First-principles data

Formula; Symmetry; Case; lab value; Functional; Remark; Result
Ti3In intermetallic; Pm-3m; neutral Ti vacancy, 32-atom supercell; -; r²SCAN+SOC; -; density of states within about 0.4 eV of the Fermi level 1.254 states/eV per atom
Ba4GeP; P4/mmm; neutral Ba vacancy, 24-atom cell; -; MVS; doubtful: the average over energy may be far from the value at the Fermi level itself, and can even change the other way; density of states within about 0.4 eV of the Fermi level 0.440 states/eV per atom
scandium hafnium nitride Sc4HfN4; I4/m; -; -; OFR2; -; density of states within about 0.4 eV of the Fermi level 0.328 states/eV per atom
Ta2Mo2CN3; P3m1; -; -; DFT-r2SCAN; -; density of states within about 0.4 eV of the Fermi level 0.316 states/eV per atom
Mg4RhCu3; P4/mmm; -; -; DFT-HSE06; -; density of states within about 0.4 eV of the Fermi level 0.331 states/eV per atom
B2 CoFe; Pm-3m; -; ordered moment = 2.8 μB (for Fe, ordered alloy, approximate, neutron diffraction and magnetization); MS-PBEl; -; "density of states within about 0.4 eV of the Fermi level 0.547 states/eV per atom; spin polarisation near the Fermi level -45.72 %; largest spin moment on one atom 2.927 μB"
Ni4RhAl5; P4/mmm; -; -; BEEF-vdW; -; density of states within about 0.4 eV of the Fermi level 0.412 states/eV per atom
1T-NbSe2; -; Sc-for-Nb substitution, x_Sc = 11.1%; -; rVV10; -; density of states within about 0.4 eV of the Fermi level 0.558 states/eV per atom
MgCuSi; P31m; Ge substituting for Si (next to 6 Cu and 3 Mg), 1 in 9; -; DFT-PBEsol; -; density of states within about 0.4 eV of the Fermi level 0.384 states/eV per atom
ordered VMoGe1.5Si2.5; Amm2; Hf-for-vanadium substitution (next to 3 Ge and 7 Si), sublattice concentration 1/6; -; DFT (LDA); -; density of states within about 0.4 eV of the Fermi level 0.347 states/eV per atom
Pd2Au7 intermetallic; P-31m; -; -; DFT (LDA); -; density of states within about 0.4 eV of the Fermi level 0.373 states/eV per atom
nickel boride Ni5B3; Fmmm; Zn-for-Ni substitution (4-fold site), sublattice concentration 1/20; -; DFT-HSE06; -; density of states within about 0.4 eV of the Fermi level 0.311 states/eV per atom
ZrPd3 intermetallic; I4/mmm; -; -; DFT (LDA); -; density of states within about 0.4 eV of the Fermi level 0.477 states/eV per atom
Pd9CuZn2 intermetallic; P4/mmm; Ga-for-Zn substitution, sublattice concentration 1/8; -; r²SCAN-L; -; density of states within about 0.4 eV of the Fermi level 0.839 states/eV per atom
chromium aluminum silicide Cr4Al13Si4; I-4m2; Sn-for-Si substitution, sublattice concentration 1/8; -; DFT-PBEsol; -; "density of states within about 0.4 eV of the Fermi level 0.394 states/eV per atom; spin polarisation near the Fermi level 2.84 %; net spin moment of the cell 2.346 μB; largest spin moment on one atom 0.275 μB"
tetragonal VIr; -; W-for-vanadium substitution, sublattice concentration 1/16; -; DFT-PBEsol; -; density of states within about 0.4 eV of the Fermi level 1.022 states/eV per atom